DFT results

At the r²SCAN+rVV10 level, Be-doped AlN in the planar-constrained layered hexagonal phase (18.8% cation substitution, compensating vacancies at 6.25% of N sites) (σ = 0, single SQS configuration, Al39Be9N45) shows a V/N_cation of 18.83 Å^3 and a lattice constant ratio (c/a) of 1.248.
At the r²SCAN+rVV10 level, Ga-doped polar orthorhombic ZrO2 (Pca2₁) with Ga on 12.5% of cation sites and charge-compensating vacancies on 3.12% of O sites ((111) film, εxx = εyy = 0%, single SQS cell (Zr28Ga4O62)) (remark: the polar phase is strongly distorted) shows a V/N_cation of 33.71 Å^3, a ⟨δ_polar⟩ of the anions from fluorite sites of 0.177 angstrom and a σin-plane, mean (+ tensile, − compressive) of 0.2 GPa.
According to r²SCAN+rVV10, calcium and silicon co-doped Al0.67Sc0.33N, hexagonal BN-like polymorph with planarity enforced, 2.08% and 2.08% of cation sites respectively (σ = 0, single SQS configuration, Al30Sc16SiCaN48) has a V/N_cation of 21.99 Å^3 and a lattice constant ratio (c/a) of 1.243.
According to r²SCAN+rVV10, ZnO with 2.08% cation-site Hf doping compensated by 2.08% cation-site vacancies in the layered-hexagonal (h-BN-type) phase, layers held planar (σ = 0, single SQS configuration, Zn46HfO48) has a V/N_cation of 22.57 Å^3 and a lattice constant ratio (c/a) of 1.318.
At the r²SCAN+rVV10 level, Y-doped polar orthorhombic HfO2 (Pca2₁) with Y on 6.25% of cation sites and charge-compensating vacancies on 1.56% of O sites ((111) layer, +2% biaxial strain, one quasi-random Hf30Y2O63 structure, lowest polarization-inversion path found with no constraint on the path, 32 formula units) (remark: the saddle is unconfirmed) shows a volume per cation site (TS) of 33.98 Å^3 and a calculated energy gap (at the transition state) of 4.38 eV.
According to r²SCAN+rVV10, polar orthorhombic (Pca21) ZrO2 with N on 1.56% of the anion sites and F on 1.56% of the anion sites (stress-free, Zr32O62NF cell, uniform polarization reversal with the polar and spacer layers swapping roles) has a volume per cation site (TS) of 34.14 Å^3 and a calculated energy gap (at the transition state) of 4.08 eV.
At the r²SCAN+rVV10 level, polar o-phase (Pca21) ZrO2 containing uncompensated O vacancies at a site concentration of 1.56% ((001) film, biaxial strain of 0%, Zr32O63 cell, uniform switching in which the structure passes through the tetragonal phase) shows a volume per cation site (TS) of 33.97 Å^3 and a calculated energy gap (at the transition state) of 1.61 eV.
According to r²SCAN+rVV10, Mg-doped Pbcn HfO2 with 3.12% of the cation sites substituted, charge-compensating vacancies on 1.56% of the O sites and additional uncompensated vacancies on 1.56% of the O sites (σ = 0, single SQS configuration, Hf31MgO62) has a V/N_cation of 36.20 Å^3.
According to r²SCAN+rVV10, polar o-Hf0.75Zr0.25O2 with 6.25% of the cations replaced by Si (cell relaxed to zero stress, single Hf23Zr7Si2O64 SQS, lowest-energy polarization inversion path found with no imposed uniformity, 32 f.u.) has a volume per cation site (TS) of 33.25 Å^3 and a calculated energy gap (at the transition state) of 4.80 eV.
At the r²SCAN+rVV10 level, wurtzite AlN co-doped with Mg (16.7% of cation sites) and Si (16.7% of cation sites) ((0001) layer, +1% biaxial strain, one quasi-random Al32Mg8Si8N48 structure, lowest polarization-inversion path found with no constraint on the path, 48 formula units) shows a volume per cation site (TS) of 21.45 Å^3, a c/a at the transition state of 1.589 and a calculated energy gap (at the transition state) of 3.34 eV.
At the r²SCAN+rVV10 level, Y/Ta co-substituted Pca2₁ Hf0.5Zr0.5O2 (Y on 6.25% of cation sites, Ta on 6.25% of cation sites) (epitaxially strained to the (001) plane of the polar phase at +2% biaxial strain, in its own lowest-energy orientation, single Hf14Zr14Y2Ta2O64 SQS) shows a V/N_cation of 34.46 Å^3 and a σin-plane, mean (+ tensile, − compressive) of 6.2 GPa.
According to r²SCAN+rVV10, zinc blende Al0.75Sc0.25N with P on 4.17% of the anion sites (stress-free, one quasi-random Al36Sc12P2N46 cell) has a V/N_cation of 23.28 Å^3.